First-principles data

Calculations on the etch step (*N)2(*NH)Si(NH2) + HF(g) → (*N)2SiF(NH2)···*NH2 (HF adding across the Si-N back bond (to *NH), with a neighbouring group of the surface as the proton's relay) on amorphous Si₃N₄ with NH₂ and NH surface densities of 4.3 and 4.3 nm⁻² (at the Si that starts bonded to N at 1.71, N at 1.71, N at 1.81 and N at 1.85 Å, 1.16 nm² cell) with r2SCAN+rVV10 (remark: one patch of a glass that a learned potential made; one site of one small amorphous model; the surface is metastable, as it has a lower form) yield a ZPE correction to the reactant adsorption energy of 0.09 eV.
With r2SCAN+rVV10, we obtain for the etch step (*Si)SiF3 + H2O(g) → *SiH + SiF3(OH)(g) (H2O breaking the last Si-Si back bond; once the site has reacted with 2 F2) on Si(100)-(2×1):F with one F per dimer atom (lateral cell size: 1.18 nm²) a ZPE correction to the reactant adsorption energy of 0.08 eV.
With r2SCAN+rVV10, we obtain for the reaction O-H* + Mo(NMe2)4 → O-Mo(NMe2)3* + HNMe2 (first ligand exchange) on α-cristobalite SiO₂(101) surface with a single-silanol density of 4.9 nm⁻² (1.63 nm² simulation cell) a zero-point energy correction to the adsorption energy before reaction of -0.01 eV.
With r2SCAN+rVV10, we obtain for the etch step F2(g) → F (on a further Si) + F (on its neighbour Ge and a further Si), with the surface's Ge-Si parted (the first reaction of F2 near the Ge-Ge back bond of (*Ge)2GeF2; once the site has reacted with 1 F2) on Si₀.₅Ge₀.₅(100)-2×1 capped with one F per dimer atom (in-plane supercell area: 1.22 nm2) (remark: one random arrangement of the alloy) a zero-point correction to the adsorption energy before reaction of 0.02 eV and a difference in zero-point vibrational energy between the product and the separated reactants of 0.05 eV.
With r2SCAN+rVV10, we obtain for the reaction SiH2(g) → SiH2* (addition to dangling bonds; the Si atom bridges the two sites) at two neighbouring atoms of a step's edge (bare C and bare C) on stepped 4H-SiC(0001) surface with bilayer steps, H-terminated except at the reaction site (2.62 nm² simulation cell) (remark: a structure isn't fully relaxed; one of the step's bonds has already formed) a zero-point energy correction to the adsorption energy before reaction of 0.21 eV.
With r2SCAN+rVV10, we obtain for the etch step *Zr + *OH + HF(g) → *Zr-F + H2O(g) (HF turning OH into H2O) on OH-covered m-ZrO₂(1̄11) with 4.5 nm⁻² bridge-bonded OH (in-plane supercell area: 1.33 nm2) a zero-point correction to the adsorption energy before reaction of 0.07 eV and a ΔE_ZPE for the reaction, from isolated reactants to isolated products of -0.01 eV.
With r2SCAN+rVV10, we obtain for the reaction O-H* + AlCl3 → O-AlCl2* + HCl (first ligand exchange) on hydroxylated monoclinic HfO2(-111), with 2.3 terminal OH and 2.3 bridging OH per nm² (1.31 nm² cell) (remark: other bonds change too) a zero-point energy correction to the adsorption energy before reaction of 0.07 eV and a ZPE(separated products) − ZPE(separated reactants) of -0.08 eV.